half-Heusler MgNiSb: calculated and measured properties

Lattice constant a: calculated: PBEsol 6.012 Å; r2SCAN 6.033 Å | lab: 6.045 Å (C1_b); 6.04 Å; 6.048 Å (cubic fluorite-like)